Computed values

* Al on Cu's site in amorphous Cu50Zr50, mean over sites: PBEsol on r²SCAN geometries (remark: not checked against measurements; a learned potential made the glass; some hops end in hardly any well; only 1 site gave a value; sites were chosen for an easy hop of the host's atom) migration energy for exchange with a neighbouring Cu vacancy 0.19 eV